compound  space group  system  method  remark  result
theta-TaN  P-6m2  Cr on Ta's site next to a vacancy of Ta, in the lowest form on its migration path  r²SCAN  a doubtful electronic state; not checked against measurements  relaxation volume -5.8 Å^3; solute local moment 2.4 μB; difference in total spin moment between the defective and perfect supercells, M(defect) − M(perfect) 2.7 μB
cubic Sc2O3  Ia-3  (Mg_Sc + Mg_Sc) complex, charge-state-specific ground-state geometry  HSE06  the pair may not be bound; not checked against measurements  ΔV_rel (q = -2, E_F = E_V) -0.4 Å^3; relaxation volume at charge -2, Fermi level at the bottom of the conduction band -3.0 Å^3; minimum dE_f/dε over defect orientations for biaxial tensile strain in the (001) plane, q = -2, E_F at the VBM 2 meV/%; largest (most positive) strain derivative of the formation energy among defect orientations, (001) biaxial tension, charge state -2, Fermi level at the valence band maximum 10 meV/%; rate of change of the formation energy with uniaxial-stress tensile strain along [110], q = -2, Fermi energy at the valence band edge, lowest value over orientations -5 meV/%; strain coefficient of the formation energy (tension positive) for uniaxial loading along [110] with free lateral relaxation, most positive over orientations, charge -2, Fermi level at E_V 11 meV/%
AlAs  -  Sn_Al center, charge-state-specific ground-state geometry  HSE06  not checked against measurements  ΔV_rel (q = +1, E_F = E_V) 9.6 Å^3; relaxation volume at charge +1, Fermi level at the bottom of the conduction band 6.1 Å^3; linear strain dependence of the formation energy under in-plane biaxial tension on (001), defect charge +1, Fermi level pinned at the valence band edge -47 meV/%; strain sensitivity of the charged-state formation energy at the VBM, q = +1, uniaxial tensile stress along [110], signed per unit tensile strain -23 meV/%
quartz (SiO2)  P3221  (Mg_Si + K_i) complex, charge-state-specific ground-state geometry  DD-r²SCAN  depends on the cell's size; not checked against measurements  relaxation volume in charge state 0 51.0 Å^3
c-In2O3  -  (Zn_In + Zr_In) complex, charge-state-specific ground-state geometry  HSE06  not checked against measurements  relaxation volume in charge state 0 -4.6 Å^3; lower bound over defect orientations of the formation energy change per unit tensile biaxial strain in the (001) plane, defect charge 0 42 meV/%; maximum dE_f/dε over defect orientations for biaxial tensile strain in the (001) plane, charge state 0 61 meV/%; rate of change of the formation energy with uniaxial-stress tensile strain along [110], q = 0, lowest value over orientations 13 meV/%; dE_f/dε for uniaxial stress ∥ [110] (ε > 0 in tension, q = 0, max. over orientations) 29 meV/%
hexagonal La2O3  -  (Hf_La + Zr_La) complex, charge-state-specific ground-state geometry  DD-r²SCAN  not checked against measurements  ΔV_rel (q = +2, E_F = E_V) -9.8 Å^3; relaxation volume at charge +2, Fermi level at the bottom of the conduction band -8.9 Å^3; linear strain dependence of the formation energy under in-plane biaxial tension on (001), defect charge +2, Fermi level pinned at the valence band edge 307 meV/%; rate of change of the formation energy with uniaxial-stress tensile strain along [100], q = +2, Fermi energy at the valence band edge, lowest value over orientations 1 meV/%; strain coefficient of the formation energy (tension positive) for uniaxial loading along [100] with free lateral relaxation, most positive over orientations, charge +2, Fermi level at E_V 88 meV/%
zinc-blende GaAs  F-43m  Si on As's site next to Si on As's site, in its lowest form at each charge  HSE06  the pair may not be bound  ΔV_rel (q = -2, E_F = E_V) -0.4 Å^3; relaxation volume at charge -2, Fermi level at the bottom of the conduction band -37.9 Å^3; minimum dE_f/dε over defect orientations for biaxial tensile strain in the (001) plane, q = -2, E_F at the VBM 0 meV/%; largest (most positive) strain derivative of the formation energy among defect orientations, (001) biaxial tension, charge state -2, Fermi level at the valence band maximum 3 meV/%; rate of change of the formation energy with uniaxial-stress tensile strain along [110], q = -2, Fermi energy at the valence band edge, lowest value over orientations 0 meV/%; strain coefficient of the formation energy (tension positive) for uniaxial loading along [110] with free lateral relaxation, most positive over orientations, charge -2, Fermi level at E_V 1 meV/%
HfO2  Pca21  (La_Hf + N_O) complex, charge-state-specific ground-state geometry  DD-r²SCAN  not checked against measurements  ΔV_rel (q = +1, E_F = E_V) 15.5 Å^3; relaxation volume at charge +1, Fermi level at the bottom of the conduction band 17.3 Å^3
monoclinic ZrO2  P21/c  C on O's site next to Sc on Zr's site, in its lowest form at each charge  DD-r²SCAN  the pair may not be bound; not checked against measurements  ΔV_rel (q = -3, E_F = E_V) 13.0 Å^3; relaxation volume at charge -3, Fermi level at the bottom of the conduction band 12.1 Å^3; linear strain dependence of the formation energy under in-plane biaxial tension on (001), defect charge -3, Fermi level pinned at the valence band edge -204 meV/%; strain sensitivity of the charged-state formation energy at the VBM, q = -3, uniaxial tensile stress along [100], signed per unit tensile strain -196 meV/%
cubic Y2O3  Ia-3  (Ca_Y + Ca_Y) complex, charge-state-specific ground-state geometry  r²SCAN  not checked against measurements  relaxation volume in charge state 0 7.0 Å^3; lower bound over defect orientations of the formation energy change per unit tensile biaxial strain in the (001) plane, defect charge 0 -183 meV/%; maximum dE_f/dε over defect orientations for biaxial tensile strain in the (001) plane, charge state 0 -1 meV/%; rate of change of the formation energy with uniaxial-stress tensile strain along [110], q = 0, lowest value over orientations -87 meV/%; dE_f/dε for uniaxial stress ∥ [110] (ε > 0 in tension, q = 0, max. over orientations) 29 meV/%
alpha-Al2O3  R-3c  (C_Al + Si_Al) complex, charge-state-specific ground-state geometry  DD-r²SCAN  not checked against measurements  ΔV_rel (q = +2, E_F = E_V) -1.6 Å^3; relaxation volume at charge +2, Fermi level at the bottom of the conduction band 14.5 Å^3; linear strain dependence of the formation energy under in-plane biaxial tension on (001), defect charge +2, Fermi level pinned at the valence band edge 355 meV/%; strain sensitivity of the charged-state formation energy at the VBM, q = +2, uniaxial tensile stress along [100], signed per unit tensile strain 125 meV/%
AlN  -  (Be_Al + Zn_Al) complex, charge-state-specific ground-state geometry  DD-r²SCAN  the spin is unsure; not checked against measurements  relaxation volume in charge state 0 2.4 Å^3; slope of the defect formation energy versus biaxial strain in the (001) plane (tensile positive) for charge state 0 -58 meV/%; rate of change of the formation energy with uniaxial-stress tensile strain along [100], q = 0, lowest value over orientations -22 meV/%; dE_f/dε for uniaxial stress ∥ [100] (ε > 0 in tension, q = 0, max. over orientations) -18 meV/%
AlTi2C  P63/mmc  migration of the F interstitial, at the highest saddle for 3D diffusion, F coordinated by 6 Ti, host C displaced off lattice sites  r²SCAN  rough, from a coarse k-mesh  relaxation volume 5.4 Å^3
hafnon (HfSiO4)  -  (C_O + V_O) complex, ground-state configuration along the migration path  DD-r²SCAN  a rival form or path lies close; not checked against measurements  ΔV_rel (q = -2, E_F = E_V) 5.1 Å^3; relaxation volume at charge -2, Fermi level at the bottom of the conduction band -2.7 Å^3
InP  -  (P_In + Si_In) complex, charge-state-specific ground-state geometry  HSE06  -  ΔV_rel (q = +1, E_F = E_V) -25.4 Å^3; relaxation volume at charge +1, Fermi level at the bottom of the conduction band -11.2 Å^3; minimum dE_f/dε over defect orientations for biaxial tensile strain in the (001) plane, q = +1, E_F at the VBM 20 meV/%; largest (most positive) strain derivative of the formation energy among defect orientations, (001) biaxial tension, charge state +1, Fermi level at the valence band maximum 143 meV/%; rate of change of the formation energy with uniaxial-stress tensile strain along [110], q = +1, Fermi energy at the valence band edge, lowest value over orientations -80 meV/%; strain coefficient of the formation energy (tension positive) for uniaxial loading along [110] with free lateral relaxation, most positive over orientations, charge +1, Fermi level at E_V 109 meV/%
rutile SnO2  P42/mnm  Zr on Sn's site next to a vacancy of Sn, in the lowest form on its migration path  r²SCAN  not checked against measurements  ΔV_rel (q = -4, E_F = E_V) 14.9 Å^3; relaxation volume at charge -4, Fermi level at the bottom of the conduction band -19.3 Å^3
GaN  -  (Ge_Ga + Li_Ga) complex, charge-state-specific ground-state geometry  HSEsol  not checked against measurements  ΔV_rel (q = +1, E_F = E_V) 2.1 Å^3; relaxation volume at charge +1, Fermi level at the bottom of the conduction band 8.0 Å^3; linear strain dependence of the formation energy under in-plane biaxial tension on (001), defect charge +1, Fermi level pinned at the valence band edge -98 meV/%; rate of change of the formation energy with uniaxial-stress tensile strain along [100], q = +1, Fermi energy at the valence band edge, lowest value over orientations -52 meV/%; strain coefficient of the formation energy (tension positive) for uniaxial loading along [100] with free lateral relaxation, most positive over orientations, charge +1, Fermi level at E_V -6 meV/%
4H-SiC  -  (Mg_Si + Ti_Si) complex, charge-state-specific ground-state geometry  DD-r²SCAN  the spin is unsure; not checked against measurements  relaxation volume in charge state 0 12.8 Å^3; slope of the defect formation energy versus biaxial strain in the (001) plane (tensile positive) for charge state 0 -346 meV/%; rate of change of the formation energy with uniaxial-stress tensile strain along [100], q = 0, lowest value over orientations -157 meV/%; dE_f/dε for uniaxial stress ∥ [100] (ε > 0 in tension, q = 0, max. over orientations) -117 meV/%
Ta2C  P-3m1  N_i center, ground-state configuration, N adjacent to 6 Ta and 2 C  r²SCAN  rough, from a coarse k-mesh  relaxation volume 2.4 Å^3
β-Ga2O3  C2/m  (Be_Ga + V_O) complex, charge-state-specific ground-state geometry  DD-r²SCAN  not checked against measurements  ΔV_rel (q = -1, E_F = E_V) -2.5 Å^3; relaxation volume at charge -1, Fermi level at the bottom of the conduction band -9.7 Å^3; linear strain dependence of the formation energy under in-plane biaxial tension on (001), defect charge -1, Fermi level pinned at the valence band edge 78 meV/%; strain sensitivity of the charged-state formation energy at the VBM, q = -1, uniaxial tensile stress along [100], signed per unit tensile strain -75 meV/%
PtAl2  Fm-3m  I trapped at a vacancy of Al, I next to 4 Pt and 6 Al  r²SCAN  rough, from a coarse k-mesh  relaxation volume 14.7 Å^3
MgO  -  (S_O + V_O) complex, ground-state configuration along the migration path  r²SCAN  not checked against measurements  ΔV_rel (q = +2, E_F = E_V) 22.8 Å^3; relaxation volume at charge +2, Fermi level at the bottom of the conduction band 42.4 Å^3
ZrHfO4  Pc  (Ga_Hf + Ti_Hf) complex, ordered phase of the alloy, minimum-energy defect configuration at each q  DD-r²SCAN  the pair may not be bound; not checked against measurements  ΔV_rel (q = -2, E_F = E_V) 0.1 Å^3; relaxation volume at charge -2, Fermi level at the bottom of the conduction band -4.2 Å^3
zircon (ZrSiO4)  -  W_i center, ground-state configuration along the migration path  r²SCAN  not checked against measurements  ΔV_rel (q = +2, E_F = E_V) 14.1 Å^3; relaxation volume at charge +2, Fermi level at the bottom of the conduction band 22.9 Å^3
wurtzite ZnO  P63mc  Cd on Zn's site next to a vacancy of Zn, in the lowest form on its migration path  r²SCAN  a rival form or path lies close; not checked against measurements  ΔV_rel (q = -2, E_F = E_V) 6.3 Å^3; relaxation volume at charge -2, Fermi level at the bottom of the conduction band 3.0 Å^3
CuAu-I ordered InGaAs2  P-4m2  S on As's site next to a vacancy of Ga, an ordered alloy, in its lowest form at each charge  DD-r²SCAN  not checked against measurements  ΔV_rel (q = -1, E_F = E_V) -13.7 Å^3; relaxation volume at charge -1, Fermi level at the bottom of the conduction band -29.6 Å^3; linear strain dependence of the formation energy under in-plane biaxial tension on (001), defect charge -1, Fermi level pinned at the valence band edge 40 meV/%; minimum strain derivative of the defect formation energy over orientations, uniaxial tension along [100] of the tetragonal cell, charge state -1, Fermi level at the VBM 14 meV/%; strain coefficient of the formation energy (tension positive) for uniaxial loading along [100] of the tetragonal cell with free lateral relaxation, most positive over orientations, charge -1, Fermi level at E_V 26 meV/%
Ge  -  (Sb_Ge + H_i) complex, charge-state-specific ground-state geometry  HSE06  -  relaxation volume in charge state 0 14.9 Å^3; slope of the defect formation energy versus biaxial strain in the (001) plane (tensile positive) for charge state 0 -88 meV/%; rate of change of the formation energy with uniaxial-stress tensile strain along [110], q = 0, lowest value over orientations -53 meV/%; dE_f/dε for uniaxial stress ∥ [110] (ε > 0 in tension, q = 0, max. over orientations) -33 meV/%
Ag  Fm-3m  Cd substituting for Ag at the (111) coherent twin boundary  r²SCAN (VASP)  -  relaxation volume far from the fault -2.8 Å^3
NiSi2  Fm-3m  O_i center, ground-state configuration, O adjacent to 2 Si and 1 Ni  r²SCAN  rough, from a coarse k-mesh  relaxation volume 13.0 Å^3
CdTe  -  Ti_Cd center, charge-state-specific ground-state geometry  HSE06  not checked against measurements  ΔV_rel (q = +1, E_F = E_V) -0.3 Å^3; relaxation volume at charge +1, Fermi level at the bottom of the conduction band 13.5 Å^3; minimum dE_f/dε over defect orientations for biaxial tensile strain in the (001) plane, q = +1, E_F at the VBM -3 meV/%; largest (most positive) strain derivative of the formation energy among defect orientations, (001) biaxial tension, charge state +1, Fermi level at the valence band maximum 9 meV/%; rate of change of the formation energy with uniaxial-stress tensile strain along [110], q = +1, Fermi energy at the valence band edge, lowest value over orientations -2 meV/%; strain coefficient of the formation energy (tension positive) for uniaxial loading along [110] with free lateral relaxation, most positive over orientations, charge +1, Fermi level at E_V 4 meV/%
Mo3Si  Pm-3n  Cl_i center, ground-state configuration, Cl adjacent to 1 Si and 3 Mo  r²SCAN  rough, from a coarse k-mesh  relaxation volume 20.6 Å^3
rhombohedral perovskite AlLaO3  -  (Ca_La + Hf_Al) complex, charge-state-specific ground-state geometry  r²SCAN  rough, as the host's stress is far from linear; depends on the cell's size; not checked against measurements  relaxation volume in charge state 0 12.5 Å^3; slope of the defect formation energy versus biaxial strain in the (001) plane (tensile positive) for charge state 0 -93 meV/%; rate of change of the formation energy with uniaxial-stress tensile strain along [100], q = 0, lowest value over orientations -60 meV/%; dE_f/dε for uniaxial stress ∥ [100] (ε > 0 in tension, q = 0, max. over orientations) 18 meV/%